m-hafnium oxide, Ba–vacancy defect pair (BaHf–VO), 3-fold Hf-coordinated O site, mean distance 2.08 Å, total magnetic moment 0 μB for q = +2 and 1 μB for q = +1 by HSE06 (remark: one charge is never the lowest (negative U); one vibration describes it poorly; from an extrapolated curve; such values missed their lab check) → electron–phonon coupling strength (Huang–Rhys factor) in charge state +2, from the geometry of charge state +1 47, electron–phonon coupling strength (Huang–Rhys factor) in charge state +1, from the geometry of charge state +2 140
α-quartz silica, P–H defect pair (P_Si–H_i), μ_tot(q = +1) = 1 μB, μ_tot(q = 0) = 0 μB, q = 0 in a metastable atomic configuration by HSE06 (remark: it has rearranged away from the named sites; one charge is never the lowest (negative U); one vibration describes it poorly; such values missed their lab check) → electron–phonon coupling strength (Huang–Rhys factor) in charge state +1, from the geometry of charge state 0 22, accepting-mode phonon energy ħΩ for charge state +1, along the +1/0 configuration coordinate 76 meV, electron–phonon coupling strength (Huang–Rhys factor) in charge state 0, from the geometry of charge state +1 24, accepting-mode phonon energy ħΩ for charge state 0, along the +1/0 configuration coordinate 80 meV, full width at half maximum of the emission band at 0 K for electron capture at charge +1 0.64 eV, emission FWHM at 0 K for hole capture in charge state 0 0.60 eV
tetragonal ZrSiO4 (zirconium silicate) in I41/amd, No. 141, Si vacancy defect (VSi), μ_tot(q = -1) = 1 μB, μ_tot(q = -2) = 0 μB, q = -2 in a metastable atomic configuration by HISS (remark: one charge is never the lowest (negative U); one vibration describes it poorly; such values missed their lab check) → electron–phonon coupling strength (Huang–Rhys factor) in charge state -1, from the geometry of charge state -2 91, accepting-mode phonon energy ħΩ for charge state -1, along the -1/-2 configuration coordinate 24 meV, electron–phonon coupling strength (Huang–Rhys factor) in charge state -2, from the geometry of charge state -1 56, accepting-mode phonon energy ħΩ for charge state -2, along the -1/-2 configuration coordinate 29 meV, full width at half maximum of the emission band at 0 K for electron capture at charge -1 0.48 eV, emission FWHM at 0 K for hole capture in charge state -2 0.55 eV
alpha-gallium nitride, Sc–F defect pair (Sc_Ga–F_i), total magnetic moment 0 μB for q = +1 and 1 μB for q = 0 by DD-r²SCAN (remark: the same atoms are lower as another defect; one charge is never the lowest (negative U); one vibration describes it poorly; from an extrapolated curve; such values missed their lab check) → electron–phonon coupling strength (Huang–Rhys factor) in charge state +1, from the geometry of charge state 0 54, electron–phonon coupling strength (Huang–Rhys factor) in charge state 0, from the geometry of charge state +1 110
HfZrO4 (HZO) in Pc, No. 7, Si substitutional on Hf (SiHf), μ_tot(q = 0) = 0 μB, μ_tot(q = -1) = 1 μB, q = 0 in a metastable atomic configuration by HISS (remark: one vibration describes it poorly; from an extrapolated curve; such values missed their lab check) → electron–phonon coupling strength (Huang–Rhys factor) in charge state -1, from the geometry of charge state 0 63
4H-silicon carbide in P63mc, No. 186, Si–H defect pair (Si_C–H_i), C(h) site, total magnetization 0 μ_B (q = +1) and 1 μ_B (q = 0), metastable structure at q = +1 by HISS (remark: one charge is never the lowest (negative U); one vibration describes it poorly; from an extrapolated curve; such values missed their lab check) → electron–phonon coupling strength (Huang–Rhys factor) in charge state 0, from the geometry of charge state +1 18
sapphire (alumina), W substitutional on Al (WAl), total magnetic moment 1 μB for q = -2 and 0 μB for q = -3 by HSE06 (remark: one charge is never the lowest (negative U); one vibration describes it poorly; a lower state was found; such values missed their lab check) → electron–phonon coupling strength (Huang–Rhys factor) in charge state -2, from the geometry of charge state -3 41, accepting-mode phonon energy ħΩ for charge state -2, along the -2/-3 configuration coordinate 36 meV, electron–phonon coupling strength (Huang–Rhys factor) in charge state -3, from the geometry of charge state -2 35, accepting-mode phonon energy ħΩ for charge state -3, along the -2/-3 configuration coordinate 37 meV, emission FWHM at 0 K for hole capture in charge state -3 0.57 eV
baddeleyite (zirconia), Tc substitutional on Zr (TcZr), total magnetic moment 1 μB for q = -2 and 2 μB for q = -3 by HISS (remark: the spin is unsure; a lower electronic state was found; one charge is never the lowest (negative U); one vibration describes it poorly; such values missed their lab check) → electron–phonon coupling strength (Huang–Rhys factor) in charge state -2, from the geometry of charge state -3 75, accepting-mode phonon energy ħΩ for charge state -2, along the -2/-3 configuration coordinate 26 meV, electron–phonon coupling strength (Huang–Rhys factor) in charge state -3, from the geometry of charge state -2 53, accepting-mode phonon energy ħΩ for charge state -3, along the -2/-3 configuration coordinate 26 meV